Q: What does r2SCAN give for amorphous Sn-In-W-O (cation ratio Sn:In:W = 44:36:20) (remark: a learned potential made the glass)?
A: The static dielectric constant is 13.8.

Q: What does r2SCAN give for amorphous Si-N-O (43 at.% N and 10 at.% O, balance Si, 2.589 g/cm3) (remark: a learned potential made the glass)?
A: The static dielectric constant is 8.21.

Task: estimate the r2SCAN result for amorphous Ti-Al-Ge-O (cation ratio Ti:Al:Ge = 64:31:5) (remark: a learned potential made the glass).
Answer: static dielectric constant 20.7

Q: What does r2SCAN give for amorphous Si67Al25Ti8 oxide (remark: a learned potential made the glass)?
A: The static dielectric constant is 4.82.

Task: estimate the r2SCAN result for amorphous Hf-Ta-La-O (cation ratio Hf:Ta:La = 54:25:21) (remark: a learned potential made the glass).
Answer: static dielectric constant 20.8

Q: What does r2SCAN give for amorphous Nb-Ge-O (cation ratio Nb:Ge = 75:25) (remark: a learned potential made the glass)?
A: The static dielectric constant is 16.0.

Task: estimate the r2SCAN result for amorphous Te-Se-Ge (26 at.% Se and 22 at.% Ge, balance Te) (remark: a learned potential made the glass).
Answer: static dielectric constant 17.9

Task: estimate the r2SCAN result for amorphous Ti-Ge-Ta-O (cation ratio Ti:Ge:Ta = 61:30:9) (remark: a learned potential made the glass).
Answer: static dielectric constant 18.5

Task: estimate the r2SCAN result for amorphous Si₀.₂₅B₀.₇₅:H (20 at.% H, 1.892 g/cm3) (remark: a learned potential made the glass).
Answer: static dielectric constant 11.7

Q: What does r2SCAN give for amorphous hafnia (remark: a learned potential made the glass)?
A: The static dielectric constant is 20.1.

Q: What does r2SCAN give for amorphous Zn71Ge19Sn10 oxide (remark: a learned potential made the glass)?
A: The static dielectric constant is 12.1.

Task: estimate the r2SCAN result for amorphous Si₃₂.₃Y₅.₁Mg₂O₃₃.₃N₂₇.₃ (remark: a learned potential made the glass).
Answer: static dielectric constant 8.01

Q: What does r2SCAN give for amorphous Si-Na-O (cation ratio Si:Na = 94:6) (remark: a learned potential made the glass)?
A: The static dielectric constant is 4.17.

Q: What does r2SCAN give for amorphous La-Zr-Si-O (cation ratio La:Zr:Si = 57:24:19) (remark: a learned potential made the glass)?
A: The static dielectric constant is 20.8.

Q: What does r2SCAN give for amorphous Hf-Y-Si-O (cation ratio Hf:Y:Si = 63:27:10) (remark: a learned potential made the glass)?
A: The static dielectric constant is 17.6.

Q: What does r2SCAN give for amorphous Ge33Se51Te16 (remark: a learned potential made the glass)?
A: The static dielectric constant is 11.5.

Task: estimate the r2SCAN result for amorphous Ga-Sn-Zn-O (cation ratio Ga:Sn:Zn = 72:18:10) (remark: a learned potential made the glass).
Answer: static dielectric constant 12.5

Q: What does r2SCAN give for amorphous (Hf₀.₅Si₀.₃₆Ti₀.₁₄)O₂ (remark: a learned potential made the glass)?
A: The static dielectric constant is 11.8.

Task: estimate the r2SCAN result for amorphous Hf-Si-Nb-Ta-O (cation ratio Hf:Si:Nb:Ta = 61:17:15:7) (remark: a learned potential made the glass).
Answer: static dielectric constant 16.2

Q: What does r2SCAN give for amorphous Hf-Zr-Al-La-O (cation ratio Hf:Zr:Al:La = 54:26:15:5) (remark: a learned potential made the glass)?
A: The static dielectric constant is 18.7.

Q: What does r2SCAN give for amorphous Hf-Ta-Ti-O (cation ratio Hf:Ta:Ti = 54:32:14) (remark: a learned potential made the glass)?
A: The static dielectric constant is 19.6.

Q: What does r2SCAN give for amorphous Te-Si (28 at.% Si, balance Te) (remark: a learned potential made the glass)?
A: The static dielectric constant is 10.6.

Q: What does r2SCAN give for amorphous Al₂₅Hf₁₀.₈Sr₄.₇Zr₂.₆O₃₂.₄N₂₄.₄ (remark: a learned potential made the glass)?
A: The static dielectric constant is 14.4.

Q: What does r2SCAN give for amorphous Si-Zn-B-O (cation ratio Si:Zn:B = 54:34:12) (remark: a learned potential made the glass)?
A: The static dielectric constant is 6.03.

Task: estimate the r2SCAN result for amorphous Zr₂₂.₅Hf₇.₄Y₇O₄₈.₆N₁₄.₅ (remark: a learned potential made the glass).
Answer: static dielectric constant 23.7

Task: estimate the r2SCAN result for amorphous Si80Sr20 oxide (remark: a learned potential made the glass).
Answer: static dielectric constant 5.99

Task: estimate the r2SCAN result for amorphous (Hf₀.₆₁Zr₀.₂₄Si₀.₁₅)O₂ (remark: a learned potential made the glass).
Answer: static dielectric constant 17.9

Task: estimate the r2SCAN result for amorphous Ti-Ta-Si-O (cation ratio Ti:Ta:Si = 73:18:9) (remark: a learned potential made the glass).
Answer: static dielectric constant 21.2

Q: What does r2SCAN give for amorphous Ge-S-Te (33 at.% S and 22 at.% Te, balance Ge) (remark: a learned potential made the glass)?
A: The static dielectric constant is 19.2.

Task: estimate the r2SCAN result for amorphous In-Sn-Ge-O (cation ratio In:Sn:Ge = 66:24:10) (remark: a learned potential made the glass).
Answer: static dielectric constant 15.7

Task: estimate the r2SCAN result for amorphous Si-Te-Se-Sb (20 at.% Te, 19 at.% Se and 11 at.% Sb, balance Si) (remark: a learned potential made the glass).
Answer: static dielectric constant 13.0

Q: What does r2SCAN give for amorphous Hf-Al-O (cation ratio Hf:Al = 52:48) (remark: a learned potential made the glass)?
A: The static dielectric constant is 14.8.